Simulation summary

YPd5Sb in P4/mmm by HSE06 => mean density of states in a window of roughly ±0.2 eV centred on EF 0.216 states/eV per atom, GH 47.41 GPa, Young's modulus E in the Hill approximation 127.1 GPa, C11 179.4 GPa, C12 102.8 GPa, C13 112.2 GPa
Al1 Ga1 N1 P1 in Pmm2 by AM05 => mean density of states in a window of roughly ±0.2 eV centred on EF 0.090 states/eV per atom
As1 Bi3 Nb3 Ta1 in Pmm2 by HISS => mean density of states in a window of roughly ±0.2 eV centred on EF 0.182 states/eV per atom
Ru3 Ta5 in Cmmm by optB88-vdW => mean density of states in a window of roughly ±0.2 eV centred on EF 0.664 states/eV per atom
Cu1 Sn1 Y1 in P6_3mc by HSE06 => mean density of states in a window of roughly ±0.2 eV centred on EF 0.112 states/eV per atom
Hf1 Pd1 Pt1 Y1 in F-43m by vdW-DF2 => mean density of states in a window of roughly ±0.2 eV centred on EF 0.910 states/eV per atom, average band velocity magnitude at EF 4.271 10⁵ m/s
ordered Hf1.5Ti0.5Pd in P4mm, -1.6% biaxial strain in the (001) plane by HSE06 => mean density of states in a window of roughly ±0.2 eV centred on EF 0.516 states/eV per atom, E(ε) − E(0) 2.798 meV/atom, half-trace of the in-plane stress tensor (compression negative) -2.165 GPa
Au2 In1 Y3 in P4/mmm, +2% biaxial strain in the (100) plane, other dimensions held by WC => mean density of states in a window of roughly ±0.2 eV centred on EF 0.696 states/eV per atom, E(ε) − E(0) 10.78 meV/atom, half-trace of the in-plane stress tensor (compression negative) 3.387 GPa
Al1 Ca1 Ir2 Zr1 in I-4m2 by r²SCAN+D3(BJ) => mean density of states in a window of roughly ±0.2 eV centred on EF 0.472 states/eV per atom, Drude plasma energy ħω_p averaged over directions 3.472 eV, basal-plane Drude plasma energy ħω_p 3.328 eV, Drude plasma energy ħω_p along the c axis 3.744 eV, ρ0λ averaged over transport directions 18.84 10⁻¹⁶ Ω m², in-plane ρ0 × λ (⊥ c) 21.44 10⁻¹⁶ Ω m²
As1 Cu2 Si1 Sr1 in I4mm, on the lattice of SrPd2SiAs by SG4 => mean density of states in a window of roughly ±0.2 eV centred on EF 0.267 states/eV per atom
Al4 N3 P1 in P3m1 by r²SCAN+SOC => mean density of states in a window of roughly ±0.2 eV centred on EF 0.036 states/eV per atom
Ga1 P1 Ta1 in P4/nmm by WC => mean density of states in a window of roughly ±0.2 eV centred on EF 0.374 states/eV per atom
La1 Rh2 Zn3 in P6/mmm, +2% uniaxial strain along [1-100] by HSE06 => mean density of states in a window of roughly ±0.2 eV centred on EF 0.495 states/eV per atom, E(ε) − E(0) 1.313 meV/atom, uniaxial stress (tension positive) 1.304 GPa
C1 S1 Ti2 in R3m by WC (remark: doubtful: the average over energy may be far from the value at the Fermi level itself, and can even change the other way) => mean density of states in a window of roughly ±0.2 eV centred on EF 0.166 states/eV per atom
Cu1 Zn1 Zr2 in P4/mmm, on the lattice of Zr2AuZn by mBEEF => mean density of states in a window of roughly ±0.2 eV centred on EF 1.135 states/eV per atom, average band velocity magnitude at EF 3.167 10⁵ m/s
ordered In0.5Ga0.5Sb0.75As0.25 in P3m1, +3% biaxial strain in the (0001) plane, other dimensions held by PBEsol => mean density of states in a window of roughly ±0.2 eV centred on EF 0.090 states/eV per atom, E(ε) − E(0) 17.67 meV/atom, half-trace of the in-plane stress tensor (compression negative) 2.929 GPa
Cu3 In1 O2 in R-3m, at 15 GPa by HSE06 => mean density of states in a window of roughly ±0.2 eV centred on EF 0.095 states/eV per atom
B2 Mn2 Si1 in Cmmm, -0.8% biaxial strain in the (001) plane by PBEsol => mean density of states in a window of roughly ±0.2 eV centred on EF 0.529 states/eV per atom, E(ε) − E(0) 2.214 meV/atom, half-trace of the in-plane stress tensor (compression negative) -5.374 GPa
Cr1 Ru1 V1 Zr1 in P4mm, on the lattice of TaZrCrRu by OFR2 (remark: doubtful) => mean density of states in a window of roughly ±0.2 eV centred on EF 0.739 states/eV per atom, average band velocity magnitude at EF 3.334 10⁵ m/s, electron spin polarization in an energy window around EF -55.94 %, highest spin moment of any atom 1.458 Bohr magnetons
HfIr2In in P4/mmm by rMS-RPBEl => mean density of states in a window of roughly ±0.2 eV centred on EF 0.311 states/eV per atom, average band velocity magnitude at EF 6.310 10⁵ m/s
Ga1 Hf1 Rh2 in I4/mmm by WC => mean density of states in a window of roughly ±0.2 eV centred on EF 0.267 states/eV per atom, average band velocity magnitude at EF 7.025 10⁵ m/s
Ru3 Ta1 in P6_3/mmc by r²SCAN+SOC => mean density of states in a window of roughly ±0.2 eV centred on EF 1.128 states/eV per atom
Ga1 In2 Pb3 Sr2 Zn2 in C2 by r²SCAN+rVV10 => mean density of states in a window of roughly ±0.2 eV centred on EF 0.291 states/eV per atom
Al5 Ti3 in Fmm2 by HSE06 => mean density of states in a window of roughly ±0.2 eV centred on EF 0.625 states/eV per atom